GaInAs2 (Pmm2) by evGW0@r2SCAN => theoretical widest band gap in the vicinity of the Fermi level 0.691 eV, theoretical occupied-unoccupied gap 0.691 eV; vs observed: Ga0.5In0.5As (alloy): band gap 0.8 eV (polycrystal, 100 K, direct, n = 5e16 to 2.5e18 cm-3, photoconductivity)
dirubidium rhodizonate (RbC3O3) (C2/m), neutral helium interstitial defect, 28-atom cell by HSE => theoretical widest band gap in the vicinity of the Fermi level 2.789 eV, theoretical occupied-unoccupied gap 1.498 eV
paraelectric antimony sulphoiodide (Pnma), mercury substituting for antimony, 1 in 8 by HSE06+D3(BJ) (remark: doubtful: the run may have ended in a false, metastable or unconverged electronic or spin state) => theoretical widest band gap in the vicinity of the Fermi level 1.739 eV, theoretical occupied-unoccupied gap 0.000 eV; vs observed: undoped SbSI (paraelectric, Pnma): optical gap 1.95 eV (300 K, optical absorption edge)
PdCs3H5 (P4/mbm), neutral palladium monovacancy, 36-atom cell by GGA-PBEsol => theoretical widest band gap in the vicinity of the Fermi level 1.592 eV, theoretical occupied-unoccupied gap 0.000 eV
scheelite-type barium tungsten oxide, gadolinium substituting for barium, 25% Gd by HSE (remark: doubtful: the cell isn't fully relaxed) => theoretical widest band gap in the vicinity of the Fermi level 3.689 eV, theoretical occupied-unoccupied gap 1.365 eV, net μ_spin per cell 6 μB, largest local magnetic moment (spin contribution) 6.949 μB
PdNaKSe2 (Cmc2_1) by HSE => theoretical widest band gap in the vicinity of the Fermi level 1.835 eV, theoretical occupied-unoccupied gap 1.835 eV
Cu2HgSnTe4 (I-42m), Be substituting for Cu, 1 in 8 by HSE => theoretical widest band gap in the vicinity of the Fermi level 0.310 eV, theoretical occupied-unoccupied gap 0.000 eV
RhKO2 (R-3m), nitrogen substituting for oxygen, 12.5% N by HSE => theoretical widest band gap in the vicinity of the Fermi level 1.585 eV, theoretical occupied-unoccupied gap 1.585 eV, net μ_spin per cell 1 μB, largest local magnetic moment (spin contribution) 0.387 μB
InCaClBr2 (Cmcm), neutral bromine monovacancy, 30-atom cell by RS-DDH => theoretical widest band gap in the vicinity of the Fermi level 2.395 eV, theoretical occupied-unoccupied gap 1.738 eV, net μ_spin per cell 1 μB, largest local magnetic moment (spin contribution) 0.095 μB
LiNbO3-type zinc metagermanate, silicon substituting for zinc, 1 in 8 by GGA-PBEsol => theoretical widest band gap in the vicinity of the Fermi level 0.990 eV, theoretical occupied-unoccupied gap 0.990 eV
silicon(IV) oxide (SiO2) (R-3), gallium substituting for silicon, 16.7% Ga by HSE => theoretical widest band gap in the vicinity of the Fermi level 4.752 eV, theoretical occupied-unoccupied gap 2.060 eV, net μ_spin per cell 1 μB, largest local magnetic moment (spin contribution) 0.413 μB; vs observed: undoped SiO2 (hexagonal, P3121): band gap 8.9 eV (direct)
SnCd2Pb2S5 (R-3m), fluorine substituting for sulfur (next to 3 Cd and 3 Pb), 1 in 20 by vdW-DF2 (remark: doubtful: the cells may differ in a second way, such as a distortion that only some of them made, so their differences needn't come from the stated change) => theoretical widest band gap in the vicinity of the Fermi level 1.068 eV